Computed values

- MgZn7Se8 in F-43m, interstitial Li, an ordered alloy: DD-RSH-CAM distance from the Li atom to its nearest neighbour, Se (charge +1) 2.41 Å